DFT results

Formula, Space group, Case, Method, Volume [Å³/atom]
rhombohedral NiCdF6, R-3, +1% uniaxial strain parallel to [0001], r2SCAN, 12.2
trigonal ordered PtS1.6Se0.4, P-3m1, under 2 GPa, HSE06+D3, 17.7
tetragonal Sr2RhZnN, P4/mmm, -, WC, 21.0
YGaO3, Imma, -, r2SCAN, 11.1